transition-state theory on r2SCAN+rVV10 predicts that the reaction B-N + NH3 → B-NH2 + H-N of one molecule with one B-N bond in amorphous SiBCN (hydrogen content 8 at.%, cell composition Si$_{28}$B$_{24}$N$_{54}$C$_8$H$_{10}$) (local geometry of one site picked for a low-energy final state: 1.51 Å bond from the attacked B (3 N ligands) to the leaving N (bound to 1 B and 2 Si, angles to the bond 96° and 105°)) (remark: not checked against measurements; the glass is a bond-switching model; other bonds change too; this glass's gap and easiest reactions may be those of defects; the search may have missed a lower form; no tunnelling or back reaction) has a log10 of the rate constant in s⁻¹ (once the molecule is beside the bond, 400 °C) of -41.7, a log10 of the rate per bond in s⁻¹ (in equilibrium with the gas at 1 bar, 400 °C) of -43.5, a log10 of the rate constant in s⁻¹ (once the molecule is beside the bond, 900 °C) of -19.6 and a log10 of the rate per bond in s⁻¹ (in equilibrium with the gas at 1 bar, 900 °C) of -23.0. harmonic transition-state theory on r2SCAN+rVV10//rev-vdW-DF2 gives SiCl$_2$* → SiCl* + Cl* on the Si-terminated C54-TiSi$_2$(111) surface (remark: the same calculation in rev-vdW-DF2 missed its lab check on barriers; the saddle has no imaginary mode on a rigid slab; the surface itself rearranges) a log10 of the forward rate constant in s⁻¹ (200 °C) of 5.7, a log10 of the forward rate constant in s⁻¹ (300 °C) of 6.8, a log10 of the forward rate constant in s⁻¹ (400 °C) of 7.6, a log10 of the backward rate constant in s⁻¹ (300 °C, per site at unit coverages) of 8.6 and a log10 of the reaction probability per collision from the gas (300 °C) of 0.0.